First-principles data

At the MACE-MPA-0 (machine-learned potential) level, rhombohedral SnAg3Mg4(11-20) (R-3m) (7.1 Å slab) shows a surface energy per unit area of 0.64 J/m2.
According to BEEF-vdW, the (11-20) surface of Hf4InC2As (P-6m2) (8.3 Å film) (remark: doubtful: it includes the strain energy of another functional's geometry) has a surface energy per unit area of 2.15 J/m2.
According to WC, the (110) surface of MnP-type PtGe (Pnma) (4.7 Å film) (remark: doubtful: it includes the strain energy of another functional's geometry) has a surface energy per unit area of 1.42 J/m2.
At the DFT (PBEsol) level, monoclinic CsBC2F8(010) (P21/m) (7.5 Å slab) shows a surface energy per unit area of 0.06 J/m2.